First-principles data

r²SCAN+rVV10//rev-vdW-DF2 gives the dissociation of adsorbed N2H4 into NH2NH* and H* on Ru(0001) bearing 2.9 trimethylenemethane per nm² (1.02 nm² cell, tmm: trimethylenemethane) (remark: the same calculation in rev-vdW-DF2 missed its lab check on clean surfaces' barriers; any barrier to entering the layer is left out) an Ea,app (from the gas-phase reactant) of -0.14 eV.